First-principles data

At the DFT (r2SCAN) level, VCo₂Sn (Fm3̄m) shows a DOS near EF (about ±0.4 eV) of 0.631 states/eV per atom, a spin polarization P close to the Fermi level of 96.22 % and a maximum local spin moment of 1.191 μ_B.

According to DFT-PBEsol, Sn3SiGe4 (P-43m) has a DOS near EF (about ±0.4 eV) of 0.071 states/eV per atom, a shear modulus (VRH average) of 35.18 GPa, a Young's modulus (Voigt–Reuss–Hill average) of 87.70 GPa, a mixing energy relative to SiGe and SnGe in the F4̄3m structure of 28.69 meV atom⁻¹, a Poisson's ratio from the Hill-averaged bulk and shear moduli of 0.247 and a Vickers hardness (empirical model) of 5.312 GPa.

At the DFT-PBE level, substitutional In on the Ag site in WMoAgAl₅ (P4/mmm) (1 in every 4 substituted) (remark: doubtful: the average over energy may be far from the value at the Fermi level itself, and can even change the other way) shows a DOS near EF (about ±0.4 eV) of 0.285 states/eV per atom.

According to DFT (LDA), Ti₂TaNi₃Ge₃ (Amm2) has a DOS near EF (about ±0.4 eV) of 0.661 states/eV per atom.

At the DFT-PBEsol level, substitutional Al on the Si site (site 8 of 8) in Hf₃Ti₅Si₈ (Pm) (6.25% Al-doped) shows a DOS near EF (about ±0.4 eV) of 0.380 states/eV per atom.

According to DFT-PBE, elemental silver (Ag) (Cmcm) has a DOS near EF (about ±0.4 eV) of 0.276 states/eV per atom, an intraband plasma frequency ωp (isotropic average) of 8.910 eV and a product of resistivity and electron mean free path, averaged over directions of 8.627 10⁻¹⁶ Ω m². Experiment gives Ag (Fm-3m) a plasma energy of 9.2 eV (Drude plasma energy).

According to PBE+D3(BJ), Ga₂AlInAs₃Sb (Pmm2) has a DOS near EF (about ±0.4 eV) of 0.027 states/eV per atom.

According to TPSS, a neutral vacant Au site in Li₂AuP (P3̄m1) (biaxial ε∥ = +1.2%, (0001) plane in the ordered lattice's basis, cell size 72 atoms) has a DOS near EF (about ±0.4 eV) of 0.086 states/eV per atom.

At the DFT (r2SCAN) level, BaPtSi₃ (I4mm) shows a DOS near EF (about ±0.4 eV) of 0.302 states/eV per atom.

According to r2SCAN+rVV10, substitutional Ga on the Au site (site 1 of 3) in AuCuSn₂ (R3) (1 in every 6 substituted) has a DOS near EF (about ±0.4 eV) of 0.337 states/eV per atom.

At the DFT-PBEsol level, substitutional Sc on the Zr site in Zr₂V₃Fe (R3̄m) (25% Sc-doped) shows a DOS near EF (about ±0.4 eV) of 1.066 states/eV per atom.

At the DFT (r2SCAN) level, a neutral Ta vacancy in TaNbC2 (R-3m) (28-atom cell) shows a DOS near EF (about ±0.4 eV) of 0.270 states/eV per atom.

At the PBE+D3 level, substitutional C on the N site in In₂NAs (P3m1) (1 in every 9 substituted) shows a DOS near EF (about ±0.4 eV) of 0.172 states/eV per atom.

According to DFT (LDA), substitutional Au on the Pt site (6-fold site) in jacutingaite (Pt₂HgSe₃) (25% Au-doped) has a DOS near EF (about ±0.4 eV) of 0.271 states/eV per atom.

According to DFT-PBE, elemental rubidium (Rb) (Im3̄m) has a DOS near EF (about ±0.4 eV) of 0.910 states/eV per atom.

At the DFT-PBEsol level, a neutral vacant Mo site in W₂Mo (P3̄m1) (27-atom host supercell) shows a DOS near EF (about ±0.4 eV) of 0.544 states/eV per atom.